Computed values

ordered TaSe₀.₇₅S₁.₂₅ in R3m was studied in TM (remark: doubtful: it includes the strain energy of another functional's geometry), where its E_f equals -1.01 eV atom⁻¹.